First-principles data

Task: estimate the r²SCAN+rVV10 result for the band of the O-H stretch of hydrogen-bonded OH bonded to Si (the 3rd highest in wavenumber of 3 such; one mode per cell) at the reacting site before the step O-H* + O-Hf(C5H5)(NMe2)2* → (O)2Hf(C5H5)(NMe2)* + HNMe2 (earlier: HfCp(NMe2)3 binds at O-H and loses NMe2 as HNMe2) on amorphous SiO₂ with a surface OH density of 4.1 nm⁻² (lateral cell size 1.5 nm²) (remark: not checked against measurements; one small patch, and a learned potential made the glass).
Answer: per-cell infrared absorption intensity for light polarized normal to the surface 380 km/mol

Task: estimate the scalar-relativistic r²SCAN result for a pair of neutral Be and Au atoms in vacuum (spin-polarized (unrestricted), lowest state found).
Answer: net number of unpaired spins at a separation of 0.15 Å 3, net number of unpaired spins at a separation of 0.2 Å 3, net number of unpaired spins at a separation of 0.25 Å 3, net number of unpaired spins at a separation of 0.3 Å 1, net number of unpaired spins at a separation of 0.35 Å 1 and net number of unpaired spins at a separation of 0.4 Å 1

Q: What does ωB97M-V//ωB97X-D3(BJ) give for the gas-phase dissociation InCl2Br⁺ → InCl2⁺ + Br (remark: not checked against measurements)?
A: The reaction energy for dissociation at 0 K is 0.63 eV.

Task: estimate the HSE06-D3(BJ)//r²SCAN+rVV10 result for the reaction Ti(HCOO)4* + 4 H* (on O) → Ti vacancy holding 4 H + Ti(HCOO)4(g) at a top Ti atom (originally bonded to 5 O) on bare anatase TiO2(101) (1.55 nm² cell) (remark: not checked against measurements; the last uptake includes an O atom's return to its site).
Answer: energy change on desorption of the etch product 3.98 eV

Q: What does DD-r²SCAN + one-dimensional multiphonon theory with HSE06 coupling give for Zr_Hf in monoclinic HfO₂ (total spin moment of 0 μB in the 0 charge state and 1 μB in the -1 charge state) (remark: from an extrapolated curve; near or past the s-wave limit, so it only shows fast capture; such values missed their lab check badly, and real capture can be far faster)?
A: The direct non-radiative multiphonon capture cross-section for electrons at 300 K, defect initially in charge state 0 is 5e-14 cm².

Q: What does RPBE//rev-vdW-DF2 give for the reaction SiCl* → Cl* + Si* on Si-terminated hexagonal MoSi2(10-11)?
A: The Ea from the adsorbed reactant is 0.79 eV.

Task: estimate the DLPNO-CCSD(T)/CBS//B3LYP-D4 plus ωB97M-V/SMD solvation result for the aqueous cleavage of the P-O bond of [PH(O)2-OPH(O)2]²⁻ by water (direct mechanism in pure water, no adduct, 3 extra explicit H2O, alternative to the lowest-energy path found) (remark: this method missed its lab check; continuum solvation is poor at so high a charge).
Answer: Gibbs free energy barrier at 25 °C (largest rise from the reactants or any preceding minimum) 142.6 kJ/mol

Task: estimate the optB88-vdW//rev-vdW-DF2 result for OH_ads → H_ads + O_ads on O-precovered Ir(111), with 9.7 × 10^14 O atoms/cm² already on the surface (simulation cell of 1.03 nm² in the surface plane) (remark: the same calculation in rev-vdW-DF2 missed its lab check on clean surfaces' barriers; the barrier may be too high, as the path starts above the reactants' lowest state; the layer rearranges into a higher form than its reference, and a lower one may exist; the search may have missed a lower arrangement of the layer).
Answer: transition-state energy relative to that on the clean surface, both referenced to the gas phase 1.29 eV